Computed values

InGaZnO4 (R3m) with P on 11.1% of the In sites (1.4×10²¹ cm⁻³), crystal with Ga and Zn in separate layers, periodic array of neutral dopants, at the undoped r2SCAN lattice, second-lowest competing form, site symmetry m | r2SCAN (remark: not checked against measurements) | energy relative to the preferred form with site symmetry m: 0.22 eV | mean nearest-neighbor distance of P: 2.168 Å | shortest nearest-neighbor distance of P: 1.704 Å | longest nearest-neighbor distance of P: 2.635 Å | displacement of P from the lattice site: 0.32 Å